First-principles data

With HSE06 on r2SCAN geometries, we obtain for the 24 Ga atoms in amorphous In-Ga-Zn oxide (In:Ga:Zn = 3:2:1) (defect-free, quenched sample 3) (remark: such values missed their lab check; a learned potential made the glass) a mean size of the quadrupole coupling C_Q of ⁷¹Ga (over all) of 17.0 MHz, a mean size of the quadrupole coupling C_Q of ⁷¹Ga (over the 14 bonded to 4 O) of 17.7 MHz and a mean size of the quadrupole coupling C_Q of ⁷¹Ga (over the 10 bonded to 5 O) of 16.1 MHz.
With HSE06 on r2SCAN geometries, we obtain for the 12 Ga atoms in amorphous oxide of Ga and Zn in the atomic ratio 1:5 (defect-free, melt-quenched sample 4) (remark: such values missed their lab check; a learned potential made the glass) a mean size of the quadrupole coupling C_Q of ⁷¹Ga (over all) of 15.8 MHz.
Calculations on the 6 Ga atoms in amorphous phase of In-Ga-Zn-O with 5:1:6 cation stoichiometry (defect-free, melt-quenched sample 5) with HSE06 on r2SCAN geometries (remark: such values missed their lab check; a learned potential made the glass) yield a mean size of the quadrupole coupling C_Q of ⁷¹Ga (over all) of 15.6 MHz and a mean size of the quadrupole coupling C_Q of ⁷¹Ga (over the 5 bonded to 4 O) of 16.1 MHz.
Calculations on the 36 Ga atoms in amorphous In-Ga-Zn oxide (In:Ga:Zn = 1:3:2) (defect-free, quenched sample 8) with HSE06 on r2SCAN geometries (remark: such values missed their lab check; a learned potential made the glass) yield a mean size of the quadrupole coupling C_Q of ⁷¹Ga (over all) of 16.8 MHz, a mean size of the quadrupole coupling C_Q of ⁷¹Ga (over the 29 bonded to 4 O) of 17.6 MHz and a mean size of the quadrupole coupling C_Q of ⁷¹Ga (over the 7 bonded to 5 O) of 13.2 MHz.
Calculations on the 36 Ga atoms in amorphous oxide of Ga and Zn in the atomic ratio 1:1 (defect-free, melt-quenched sample 5) with r2SCAN (remark: such values missed their lab check; a learned potential made the glass) yield a mean size of the quadrupole coupling C_Q of ⁷¹Ga (over all) of 16.0 MHz, a mean size of the quadrupole coupling C_Q of ⁷¹Ga (over the 32 bonded to 4 O) of 16.0 MHz and a mean size of the quadrupole coupling C_Q of ⁷¹Ga (over the 4 bonded to 5 O) of 15.4 MHz.